## Sc2GaP [Cmcm]
r²SCAN results
lowest E_f (antisite pair): 3.33 eV

## SiO2 [Pm-3m], S on Si's site
the study of a defect (r²SCAN, against HSE06's band edges) results
ΔE_f of the defect at midgap under optimal growth conditions for its formation: 2.81 eV

## AlGeTe [R-3m]
vdW-DF-cx results
E_exf: 17.5 meV/Å²

## Cu2BeSnTe4 [I-4]
r²SCAN+rVV10 results
atomic volume: 26.6 Å³ per atom